Simulation summary

We ran PET-OMat-S (machine-learned potential) on the neutral V_C defect (site 1 of 2) in 4H-silicon carbide (carbon-rich, 32 atoms/cell) and found that its ΔEf is 3.69 eV.